| Compound | Functional | Electron Schottky barrier [eV] |
|---|---|---|
| SrO-terminated SrTiO3(001) (cubic perovskite structure) with a Cu(111) overlayer | r2SCAN+rVV10 with HSE06 band edges | 1.49 |